Simulation summary

- Co-Al compound CoAl (space group P213): PBEsol theoretical density 6.077 g cm⁻³, average nearest-neighbor distance 2.361 Å, cell length a 4.545 Å, ⟨d⟩ from the Al site to its 13 NNs 2.610 Å; vs lab value: CoAl (Pm-3m): density = 6.04 g/cm³ (given as specific gravity)
- Zr2MoRu3Si3 (space group Amm2), -2% uniaxial strain along [100]: PBEsol cell volume per atom 15 A^3/atom
- Ni-In-Sn compound NiInSn2 (space group P-6m2): MACE-MPA-0 (machine-learned potential) K_0 56 GPa
- Hf3PtSi4 (hafnium platinum silicide) (space group Pm): PET-OMat-S (machine-learned potential) Voigt–Reuss–Hill shear modulus 49.56 GPa, Young's modulus (Voigt–Reuss–Hill average) 132.5 GPa, ν_H 0.337, longitudinal acoustic velocity (polycrystalline average) 4.418 km/s, polycrystalline shear wave velocity 2.193 km/s, Debye temperature from elastic wave velocities 285.1 K